DFT results

ordered RuGe0.5Si0.5(100) surface (P2_1), film 4.8 angstroms in thickness; r²SCAN (remark: doubtful: it includes the strain energy of another functional's geometry); surface energy per unit area 1.79 J/m2
intermetallic Fe2CoPd(110) surface (P4/mmm), film 5.8 angstroms in thickness; PET-OMat-S (machine-learned potential); surface energy per unit area 2.00 J/m2
Sn2CGe(11-20) surface (R3m), film 3.9 angstroms in thickness; LDA; surface energy per unit area 0.67 J/m2
intermetallic RuNiAl3(110) surface (I4mm), film 8.6 angstroms in thickness; PET-OMat-S (machine-learned potential); surface energy per unit area 1.61 J/m2
calcium cadmium arsenide CaCd2As2 (P-3m1), (11-20) surface plane, film 8.9 angstroms in thickness; PW91 (remark: doubtful: it includes the strain energy of another functional's geometry); surface energy per unit area 0.60 J/m2
2H-ScCuO2(11-20) surface (P6_3/mmc), film 8.0 angstroms in thickness; r²SCAN; surface energy per unit area 1.23 J/m2
ilmenite CdSnO3(11-20) surface (R-3), film 8.2 angstroms in thickness; r²SCAN (remark: doubtful: it includes the strain energy of another functional's geometry); surface energy per unit area 1.30 J/m2
CO2(0001) surface (P3_121), film 7.7 angstroms in thickness; PBEsol; surface energy per unit area -0.78 J/m2
HfTiH4 (R-3m), (11-20) surface, 6.6 Å film; PBE; surface energy per unit area 1.60 J/m2
lead telluride PbTe (P6_3/mmc), (010) surface plane, film 11.6 angstroms in thickness; PET-OMAD-S (machine-learned potential); surface energy per unit area 0.31 J/m2
LiBGeO4(100) surface (I-4), film 6.8 angstroms in thickness; LDA (remark: doubtful: it includes the strain energy of another functional's geometry); surface energy per unit area 1.50 J/m2
ordered In0.5Ga0.25Al0.25P(010) surface (Cm), film 8.0 angstroms in thickness; PBEsol; surface energy per unit area 0.77 J/m2
RbPb2AsBr2(11-20) surface (P-6m2), film 6.4 angstroms in thickness; r2SCAN+rVV10; surface energy per unit area 0.42 J/m2
strontium aluminum germanide SrAlGe (P-6m2), (11-20) surface plane, film 4.3 angstroms in thickness; LDA (remark: doubtful: it includes the strain energy of another functional's geometry); surface energy per unit area 0.97 J/m2
CdInAlO4 (R3m), (11-20) surface, 6.6 Å film; PBE+D3 (remark: doubtful: it includes the strain energy of another functional's geometry); surface energy per unit area 1.01 J/m2
TaNb2CN2(010) surface (Immm), film 4.4 angstroms in thickness; LDA; surface energy per unit area 1.64 J/m2
barium silicide BaSi (Cmcm), (100) surface plane, film 7.4 angstroms in thickness; PET-OMat-S (machine-learned potential); surface energy per unit area 0.64 J/m2
L10 AuCu(110) surface (P4/mmm), film 8.0 angstroms in thickness; RPBE (remark: doubtful: it includes the strain energy of another functional's geometry); surface energy per unit area 1.15 J/m2
FeAsS(001) surface (P2_1/c), film 10.5 angstroms in thickness; PBEsol (remark: doubtful); surface energy per unit area 1.34 J/m2
Al5P3N2 (R3m), (11-20) surface, 3.6 Å film; PET-MAD-S 1.6 (machine-learned potential); surface energy per unit area 0.38 J/m2
ordered Ga0.5Al0.5P(100) surface (P-4m2), film 17.5 angstroms in thickness; SevenNet-0 (machine-learned potential); surface energy per unit area 0.77 J/m2
CuAl2-type Zr2Ni(101) surface, film 10.0 angstroms in thickness; PBEsol; surface energy per unit area 1.98 J/m2
β-Ga2O3(100) surface, film 11.9 angstroms in thickness; PW91 (remark: doubtful: it includes the strain energy of another functional's geometry); surface energy per unit area 0.45 J/m2
ScCu2N2Cl(11-20) surface (P-6m2), film 6.3 angstroms in thickness; PBEsol; surface energy per unit area 0.64 J/m2